1. NbZr2CN2 (P3m1): r2SCAN volume per atom 11.9 A^3/atom
2. YInScN3 (#156): PBEsol volume per atom 12.6 A^3/atom
3. TaVB2 (#187): PBEsol volume per atom 13.1 A^3/atom
4. CSi3 (#115): PET-OMAD-S (machine-learned potential) volume per atom 14.6 A^3/atom